| Crystal | Symmetry | Functional | Remark | net spin moment [μ_B/atom] |
|---|---|---|---|---|
| MgThN2 | P6_3/mmc, hexagonal | DFT (r2SCAN) | - | 0.00 |
| LiY2TcH6 | Fm-3m | DFT (r2SCAN) | the magnetic order is undecided | 0.00 |
| K3Sb4O10(BO3) | P-1, triclinic | DFT (r2SCAN) | - | 0.00 |
| SrLuPd | P-62m | DFT (r2SCAN) | - | 0.00 |
| TlBa2Br3F2 | I4/mmm, tetragonal | r2SCAN+rVV10 | - | 0.00 |
| LuCuTe2 | P2/m, monoclinic | r2SCAN+rVV10 | - | 0.00 |
| Sr3Ga2TiO8 | P2_1, monoclinic | DFT (r2SCAN) | - | 0.00 |
| Li2PbZrF8 | I-4, tetragonal | DFT (r2SCAN) | - | 0.00 |